First-principles data

Crystal & Symmetry & System & Method & Formation energy [eV per atom] \\
\hline
ZnRh$_2$SiS$_6$ & R-3m & - & r²SCAN+rVV10 & -0.56 \\
Cu2ZrO4 & P-1 & - & r²SCAN & -1.98 \\
Y2Zn2O5 & Pna21 & - & r²SCAN & -2.80 \\
molybdenum aluminum boride (Mo$_3$Al$_4$B$_2$) & P2$_1$/m & - & r²SCAN & -0.30 \\
YSbSe & P4/nmm & - & r²SCAN & -1.53 \\
Ti2B & I4/mcm & - & r²SCAN & -0.43 \\
Mg$_3$NTe$_2$ & P4/nmm & - & r²SCAN+rVV10 & -0.89 \\
K$_2$BaBi$_3$MnFe$_5$O$_{15}$ & Pmmn & - & r²SCAN & -1.73 \\
barium manganese zinc germanide (Ba$_2$Mn$_3$ZnGe$_4$) & P4/nmm & - & r²SCAN & -0.48 \\
Mo2SiO6 & C2/m & - & r²SCAN & -2.06 \\
Ti$_2$CN$_4$ & P-1 & - & r²SCAN+rVV10 & -1.11 \\
MgInSiN$_3$ & P2$_1$ & - & r²SCAN & -0.89 \\
lithium yttrium telluride (LiYTe$_2$) & P2/m & - & r²SCAN & -1.52 \\
TaV2C2 & R-3m & - & r²SCAN & -0.57 \\
FeNi & Fd-3m & - & PBEsol & 0.04 \\
yttrium diselenide (YSe$_2$) & P2$_1$/c & no spin & r²SCAN+rVV10 & -1.84 \\